First-principles data

SevenNet-l3i5 (machine-learned potential) predicts that Zn3PbSn2P6 (P-4m2) ((100) biaxial strain, ε = -3.6%) has an average volume per atom of 23 Å^3/atom.
r2SCAN+rVV10 gives Hf2ZrSe6 (P-31m) an average volume per atom of 25 Å^3/atom.